MnAl12 (space group Im-3), Re substituting for Mn, 1 in 4
functional: PBEsol
ΔE_sub: -0.4 eV

Ga3RuSc (space group Pm-3m), Zn_Ga defect (14-fold site), 1 in 18
functional: MS-PBEl
remark: doubtful: it includes the strain energy of another functional's geometry
ΔE_sub: 0.3 eV

Al3In3As4Sb2 (space group Cm), Pb_In defect (next to 2 As and 2 Sb), 1 in 9
functional: LDA
remark: doubtful: it includes the strain energy of another functional's geometry
ΔE_sub: 1.1 eV

W3NbS7Se (space group Cm), Sb_S defect (site 4 of 7), 1 in 14
functional: r2SCAN-L
remark: doubtful: it includes the strain energy of another functional's geometry
ΔE_sub: 2.5 eV

ScHfZr6 (space group Amm2), Ti substituting for Hf, 1 in 4
functional: SevenNet-0 (machine-learned potential)
ΔE_sub: 0.2 eV

Pd12V (space group Im-3), Zn_Pd defect, 1 in 24
functional: r²SCAN
ΔE_sub: -1.2 eV

N2H3I3 (space group P21/m), Ge_N defect (4-fold site), 1 in 8
functional: r2SCAN+rVV10
remark: doubtful: it includes the strain energy of another functional's geometry
ΔE_sub: -2.2 eV

BaI2O6 (space group C2/c), K substituting for Ba, 1 in 4
functional: PBEsol+D3
remark: doubtful: it includes the strain energy of another functional's geometry
ΔE_sub: 5.0 eV

Sc6Al2O (space group Fm-3m), C substituting for O, 1 in 4
functional: r²SCAN
ΔE_sub: 4.2 eV

Ba2Ti13O22 (space group Cmce), S substituting for O (site 5 of 7), 1 in 44
functional: HSE06
remark: doubtful: the cell isn't fully relaxed
ΔE_sub: 4.3 eV

chalcopyrite zinc tin nitride, Se_N defect, 1 in 16
functional: SevenNet-l3i5 (machine-learned potential)
ΔE_sub: 0.3 eV

Y4Zn3Al (space group Pmmm), Ca substituting for Y (next to 2 Al and 6 Zn), 1 in 16
functional: PBEsol
ΔE_sub: 0.3 eV